formula; symmetry; system; method; remark; result
NiAs-type NbS; P63/mmc; Te substituting for S, 1 in 18; rev-vdW-DF2; doubtful: it includes the strain energy of another functional's geometry; substitution energy 3.0 eV
magnesium manganese fluoride (MgMnF4); C2/c, monoclinic; -; r2SCAN; -; effective mass of electrons 0.52 mₑ
magnesium vanadium oxide (MgVO3); Cmcm, orthorhombic; (010)-oriented surface, 20.3 Å film; HSE12s; -; conduction band minimum below the vacuum level 3.1 eV
SiSSe; Cmmm, orthorhombic; Sn dopant on a Si site, 1 in 8; r2SCAN+D3(BJ)-ATM; -; "calculated widest band gap in the vicinity of the Fermi level 2.099 eV; calculated highest occupied to lowest unoccupied eigenvalue gap 2.099 eV"
intermetallic HfCu4Al; F-43m, cubic; Ag dopant on a Cu site, 1 in 16; SCAN; -; density of states N(E) averaged over approximately EF ± 0.4 eV 0.408 states/eV per atom
intermetallic Y3ZrRh4; P4/mmm, tetragonal; Hf dopant on an Y site (14-fold site), 1 in 12; HSE06; -; density of states N(E) averaged over approximately EF ± 0.4 eV 0.459 states/eV per atom
barium strontium gold oxide (Ba2Sr2Au2O); I4/mmm, tetragonal; -; MACE-MPA-0 (machine-learned potential); -; mean atomic volume 33 Å³/atom
Sr4SbBr5; C2/m; -; GAM; doubtful: it includes the strain energy of another functional's geometry; E_f -1.7 eV atom⁻¹
zirconium tin selenide (ZrSn2Se6); -; P dopant on a Se site in a sheet, 1 in 24; MS1; -; workfunction 5.8 eV
tantalum niobium nitride (TaNbN2); P-3m1, trigonal; -; r2SCAN; -; E_f -1.1 eV atom⁻¹
yttrium zinc nitride (Y4ZnN3); P63/mmc, hexagonal; neutral interstitial H, 48-atom cell, from the pure elements; PBEsol; -; defect formation energy -0.4 eV
magnesium gold indium germanide (Mg3Au2In3Ge); Cm, monoclinic; -; HSE06; -; E_f -0.2 eV atom⁻¹
In4Al2N3P3; Cm, monoclinic; -; HSE06; -; density of states N(E) averaged over approximately EF ± 0.4 eV 0.066 states/eV per atom
intermetallic Sr4Pt3Ga; Pmm2, orthorhombic; neutral Ga antisite on the Pt site (next to 2 Ga), 32-atom cell, from the pure elements; r2SCAN+SOC; doubtful: it includes the strain energy of another functional's geometry; defect formation energy 1.1 eV
Mn2CrGeN(100) slab; I4/mcm, tetragonal; 10.3 Å film; PBEsol; doubtful; workfunction 3.8 eV
intermetallic Pd13Sn2(001) slab; P-1, triclinic; 15.4 Å film; PBEsol; -; workfunction 4.8 eV